MnNi5Cu6 (Immm) (at 3 GPa) was studied in MACE-MPA-0 (machine-learned potential), where its volume per atom equals 11.5 Å3/atom.
Mg4CdHgS6 (P2/m) was studied in optB88-vdW, where its harmonic mean of the directional hole effective masses equals 0.666 m₀.
Ag2BiSbO4 (C2) (on the lattice of K2BiSbO4) was studied in PBEsol, where its harmonic mean of the directional hole effective masses equals 1.161 m₀.
PbRuO3 (Pnma) (at 4 GPa) was studied in PBEsol, where its calculated band-gap energy equals 0.00 eV.